We ran PBEsol on a ZnMoN2(11-20) slab (P6_3/mmc, No. 194) (thickness t = 4.3 Å) and found that its workfunction is 4.1 eV. We ran LDA on Ni5Ag3 (Cmmm, No. 65) and found that its mean density of states in a window of roughly ±0.4 eV centred on EF is 1.512 states/eV per atom, its electron spin polarization in an energy window around EF is -36.70 %, its largest atomic spin magnetic moment is 0.414 Bohr magnetons, its MAE (positive for easy axis) is 0.017 meV atom⁻¹, its MCA energy density (+ easy axis, − easy plane) is 0.228 MJ/m³ and its orbital contribution to the magnetic moment of the most magnetic element is 0.045 Bohr magnetons. We ran MS0 on a γ-manganese dioxide(001) slab (C2/m, No. 12) (thickness t = 19.6 Å) (remark: not the ground state; doubtful: it includes the strain energy of another functional's geometry) and found that its surface energy per unit area is 0.9 J m-2. We ran PBEsol on an AuPb3(100) slab (I-42m, No. 121) (thickness t = 9.0 Å) and found that its mean density of states in a window of roughly ±0.2 eV centred on EF is 0.517 states/eV per atom. We ran SevenNet-0 (machine-learned potential) on a substitutional N impurity at the O site (site 2 of 3) in Sr3Cu2O5 (Immm, No. 71) (1-in-25 replacement) and found that its substitution energy E_sub is 4.5 eV. We ran PBEsol on Pt8Cu3Ag (P-4m2, No. 115) (remark: doubtful) and found that its mean density of states in a window of roughly ±0.4 eV centred on EF is 0.440 states/eV per atom. We ran r2SCAN on a neutral vacancy on the W sublattice (8-fold site) in TaW2MoAs6 (Cm, No. 8) (supercell size: 30 atoms) and found that its mean outward NN displacement Δr around the defect is -0.002 angstrom and its maximum change in position of a host atom is 0.127 angstrom. We ran PBEsol on Ti4Mn16Al3Ga (P-43m, No. 215) and found that its heat of formation is -0.3 eV/atom. When rubidium hafnium chloride (R-3, No. 148) is calculated with WC (remark: doubtful: it includes the strain energy of another functional's geometry), the heat of formation is -2.0 eV/atom. We ran PET-MAD-S 1.6 (machine-learned potential) on Pb2Ge5Se5Te2 (Imm2) and found that its average volume per atom is 27 Å³ per atom. We ran HSE06 on a substitutional Ni impurity at the Fe site in iron monoboride (Cmcm, No. 63) (1-in-12 replacement) and found that its mean density of states in a window of roughly ±0.4 eV centred on EF is 0.264 states/eV per atom, its electron spin polarization in an energy window around EF is -8.06 %, its total spin moment per cell is 28.42 Bohr magnetons and its largest atomic spin magnetic moment is 2.891 Bohr magnetons. We ran MS1 on a substitutional Al impurity at the Hg site (3-fold site) in Cs2Hg3Sn2S8 (P-1, No. 2) (1-in-6 replacement) (remark: doubtful: it includes the strain energy of another functional's geometry) and found that its substitution energy E_sub is -1.7 eV. We ran HSEsol on an Y4ZnAl3(110) slab (P4/mmm, No. 123) (thickness t = 5.0 Å) (remark: doubtful: it includes the strain energy of another functional's geometry) and found that its surface energy per unit area is 1.2 J m-2. When Ta3NbCo12 (P-6m2) is calculated with r2SCAN, the a is 5.116 angstrom and the cell parameter along the c axis is 8.230 angstrom. We ran PBEsol on NaBi3O4Br2 (Amm2, No. 38) and found that its average volume per atom is 19 Å³ per atom. When a substitutional Cu impurity at the Zn site in BeZnS2 (Pna2_1, No. 33) (1-in-8 replacement) is calculated with r2SCAN+D3(BJ), the substitution energy E_sub is 2.1 eV.